First-principles data

## WMoSSe3 (P3m1), neutral S-on-Se antisite (site 3 of 3), 24-atom cell
HSE06@PBE results
theoretical widest DOS gap near the Fermi level EF: 1.223 eV
theoretical highest occupied to lowest unoccupied eigenvalue gap: 1.223 eV